Calculated properties

BaY2Ag3 (space group P4/mmm)
functional: DFT-PBEsol
incompressibility: 53 GPa

Al6NAsSb4 (space group C2), neutral Sb vacancy (site 4 of 4), 36-atom cell
functional: DFT (r2SCAN)
average outward displacement of the defect's nearest neighbors: 0.215 Å
greatest distance moved by any host atom: 0.948 Å

(100) InTaO₃ surface (space group C2/m, #12), 9.5 Å film
functional: hybrid DFT (HSE06)
remark: doubtful: it includes the strain energy of another functional's geometry
specific surface energy: 0.85 J/m²

La3ZnIn2 (space group P4/mmm), (110) surface, 10.6 Å film
functional: DFT-PBEsol
electron work function: 2.95 eV

BaSrZrS₂Te₂ (space group Cmcm, #63)
functional: hybrid DFT (HSE06)
volume per atom: 30.6 Å³/atom

BaRu2Ge2 (space group Fddd), (010) surface, 13.1 Å film
functional: r2SCAN+SOC
electron work function: 3.83 eV

Zr4TiC5 (space group I4/mmm)
functional: r2SCAN+SOC
volume per atom: 12.6 Å³/atom

WMoC2 (space group Imm2)
functional: DFT-PBEsol
density of electronic states g(E) within roughly 0.4 eV on either side of the Fermi level: 0.198 states/eV per atom

Ba₂In₃Ga₄Sn (space group C222, #21), zinc replacing gallium (site 2 of 3), 1 in 12
functional: MACE-MPA-0 (machine-learned potential)
substitution energy E_sub: 0.25 eV

(112̄0) Sr₂PdAl surface (space group R3m, #160), 8.7 Å film
functional: hybrid DFT (HSE06)
calculated band gap: 0.00 eV

CdHgTe₂ (space group P3m1, #156)
functional: Stillinger-Weber (force field)
volume per atom: 33.8 Å³/atom

ScSnF5 (space group C2/c), neutral Sn vacancy, 28-atom cell
functional: HISS
calculated largest spacing between adjacent energy levels near the Fermi level: 4.427 eV
calculated E_gap (HOMO-LUMO): 4.427 eV